| Crystal | System | Functional | Remark | Result |
|---|---|---|---|---|
| Fd-3m YIr2(110) on F-43m YNiBi(110) | - | r2SCAN+rVV10 with HSE06 band edges | this method failed a lab check: a barrier's change between two metals on one substrate | n-type Schottky barrier height 0.29 eV; p-type Schottky barrier height -0.08 eV |
| film of Fe(110) on TiSi-terminated Ti5Si3(0001) | - | r2SCAN+rVV10 | - | interfacial spacing d 1.79 angstrom |
| Ca0.7Si0.3O1.3 on a GaN substrate | - | r2SCAN with hybrid band edges | a learned potential made the glass | VBO (GaN relative to Ca0.7Si0.3O1.3) 0.871 eV |
| F-43m SiGe(110) on P-4m2 AlGaAs2(112) [zincblende (110)], fit 2 | - | r2SCAN+rVV10 | - | work of separation 2.31 J m-2; minimum film–substrate interatomic distance 2.39 angstrom; potential step due to the interface dipole 0.30 eV |
| LaScO3/PbTiO3 heterostructure grown on KNbO3(001) | - | a dielectric-dependent hybrid + spin-orbit coupling | - | VBO (LaScO3 relative to PbTiO3) -1.094 eV; theoretical bandgap of LaScO3 6.197 eV; theoretical bandgap of PbTiO3 2.359 eV |
| Ga replacing Si at the interface between C49-TiSi2(010) and Si(001) | 0.84×10¹⁴ cm⁻² | DFT (r2SCAN) | a nearly equal site gives another shift; an idealized interface; this method failed its lab check | n-SBH shift relative to the undoped interface 0.08 eV |
| hexagonal PtSb(10-10)/hexagonal MoSe2(0001) interface | - | r2SCAN+rVV10 with HSE06 band edges | this method failed a lab check: a barrier's change between two metals on one substrate | n-type Schottky barrier height 0.70 eV; p-type Schottky barrier height 0.70 eV |
| chalcopyrite CuAlTe2(001)/cubic CdS(100) junction, coincidence cell 2 | - | r2SCAN+rVV10 with HSE06 band edges | not checked against measurements | VBO (CuAlTe2 relative to CdS) 1.58 eV; CBO (CuAlTe2 relative to CdS) 1.58 eV |
| orthorhombic Sr2Si(001)/orthorhombic InS(100) junction | - | r2SCAN+rVV10 with HSE06 band edges | - | VBO (Sr2Si relative to InS) 1.34 eV; CBO (Sr2Si relative to InS) 0.25 eV |
| trigonal Sc2C(10-10)/anti-K2NiF4-type Ca4Bi2O(001) interface | - | r2SCAN+rVV10 with HSE06 band edges | this method failed a lab check: a barrier's change between two metals on one substrate | n-type Schottky barrier height 0.28 eV; p-type Schottky barrier height 0.65 eV |
| ZrN0.52O1.22 on a 4H-SiC substrate | - | r2SCAN with hybrid band edges | a learned potential made the glass | VBO (4H-SiC relative to ZrN0.52O1.22) 1.195 eV |
| cubic SrTiO3(110)/cubic Ca3SnO(110) junction | - | r2SCAN+rVV10 with HSE06 band edges | - | VBO (SrTiO3 relative to Ca3SnO) -3.75 eV; CBO (SrTiO3 relative to Ca3SnO) -0.65 eV |
| In0.375Al0.625As/In0.5Al0.5As on InP(001) | - | HSE06 + spin-orbit coupling | - | CBO (In0.5Al0.5As relative to In0.375Al0.625As) -0.172 eV; VBO (In0.375Al0.625As relative to In0.5Al0.5As) -0.010 eV; theoretical bandgap of In0.375Al0.625As 1.611 eV; theoretical bandgap of In0.5Al0.5As 1.429 eV |
| Ag/InAlAs2(001) interface | - | DFT (r2SCAN) | - | interface energy per unit area 0.76 J m-2 |
| monoclinic Ta2O5(100)/orthorhombic YFeO3(110) interface | - | r2SCAN+rVV10 | - | work of separation 1.72 J m-2; shortest distance across the interface 2.04 angstrom; interfacial dipole shift 1.56 eV |
| tetragonal Nb3Si(120)/cubic Si(100) interface | - | r2SCAN+rVV10 | - | shortest distance across the interface 2.45 angstrom; interfacial dipole shift -0.33 eV |